Simulation summary

Task: estimate the GW (G₀W₀@r²SCAN) result for WOSCl (C2, No. 5) (start: r²SCAN).
Answer: computed bandgap 1.89 eV

Q: What does r²SCAN give for LiGeBr3 (R3c)?
A: The computed bandgap is 3.39 eV.